DFT results

Within transition-state theory on ωB97M-V//r²SCAN+rVV10, the reaction OctSH → C8H17S* + H* (by S-H scission, opening one of the surface's Si-O bonds; OctSH = 1-octanethiol) on amorphous SiO2 film surface with an areal OH density of 4.1/nm² (2.90 nm² surface unit cell, gas-phase pressure of 10 Pa) (remark: r2SCAN+rVV10 missed its lab check on sticking probabilities; a lower path may exist; one patch of a glass that a learned potential made; the slab has a lower form; with estimated vibrations) is found to have an Arrhenius activation energy of the reaction from the adsorbed state at 250 °C of 1.89 eV, a base-10 logarithm of the unimolecular rate constant from the adsorbed state in s⁻¹ at 250 °C of -6.3, a log10 of the backward rate constant (s⁻¹) at 250 °C of 0.8 and a log10 of the gross forward rate per site in s⁻¹ at 250 °C, not corrected for the reverse reaction of -11.4.